formula, functional, remark, "Ir–P distance in the transition state, breaking bond [Å]", Bader charge on the adsorbate in the transition state (net) [e], "ZPE correction to E_a,fwd [eV]"
IrH(PF3)2(a) → IrH(PF3)(a) + PF3(a) on the iridium (111) surface, rev-vdW-DF2, the saddle has no imaginary mode on a rigid slab, 2.60, -0.02, -0.03